Computed values

Calculations on monoclinic Sr₂PdAg (P2₁/m) with r2SCAN yield a shortest distance from Pd to another atom of 2.838 Å.